Computed values

| Compound | Space group | Case | Method | Lowest Γ-point phonon frequency excluding acoustic modes (imaginary reported as negative) [1/cm] |
|---|---|---|---|---|
| trigonal ZrMoN2 | P-3m1 | - | PBE | 168.9 |
| trigonal Fe5Mn | P-3m1 | - | MACE-MPA-0 (machine-learned potential) | 59.28 |
| V4S7Se | R3m | - | PET-OMat-S (machine-learned potential) | 81.76 |
| ZrSSe | - | 2D sheet | revPBE | 54.37 |
| rock-salt BaSe | Fm-3m | +1.6% biaxial strain in the (001) plane | rev-vdW-DF2 | 95.22 |
| tetragonal ordered CsBaCl1.5Br1.5 | P-4m2 | - | MACE-MPA-0 (machine-learned potential) | -31.32 |
| tetragonal CdTeMoO6 | P-42_1m | - | PET-MAD-S 1.6+D3(BJ) (machine-learned potential) | 43.45 |
| tetragonal ZrNbN2 | P4/mmm | biaxially strained by +3.6% in the (001) plane | MACE-MPA-0 (machine-learned potential) | -37.19 |